First-principles data

HSE gives an added S atom (bonded to 1 Si at 2.04 Å; 0.4 Å into the amorphous SiO2 from the Si0.75Ge0.25/SiO2 interface at the channel's upper face) at a Si dangling bond (backed by one Ge, one O and one Si) with added S (charge -1; 0.2 Å into the Si0.75Ge0.25 from the Si0.75Ge0.25/SiO2 interface at the channel's upper face) in a stack of HfO2/SiO2 on strained Si0.75Ge0.25(001) with the in-plane lattice constant of Si (remark: one small model of the interface; the alloy is an ordered stand-in) an intrinsic-atomic-orbital (IAO) charge of S (ground state) of -0.67 e.
HSE06 on HSE06+D3(BJ) geometries predicts that an S atom (bonded to 3 Hf at 2.48 to 3.02 Å; 0.6 Å from the defect's centre; 0.5 Å into the amorphous HfO2 from the interface) at an O vacancy (charge 0; 1.1 Å into the amorphous HfO2 from the interface) in a stack of monolayer MoS2 capped with amorphous HfO2 (remark: one small model of the interface; includes a wider rearrangement of the stack; atoms move off their sites) has an intrinsic-atomic-orbital (IAO) charge of S (ground state) of -0.66 e.
HSE predicts that an added S atom (bonded to 2 Si at 2.15 to 2.18 Å with an angle of 89°; 0.7 Å into the amorphous SiO2 from the interface) at a Si dangling bond (backed by three Si, a model of the Pb1 centre) with added S (charge +1; at the interface) in a stack of SiO2 on Si(001) (remark: one small model of the interface) has an intrinsic-atomic-orbital (IAO) charge of S (ground state) of -0.37 e.